First-principles data

| Compound | Symmetry | Case | Theory | Typical d_NN(Zr–Zr) [Å] | Typical shortest Zr–Al distance for each Zr atom [Å] | Typical d_NN(Al–Al) [Å] |
|---|---|---|---|---|---|---|
| Al | Fm-3m | random substitution of aluminum by zirconium, N_defects/N_sites = 5.8/100 | PBEsol | 3.58 | 2.83 | 2.81 |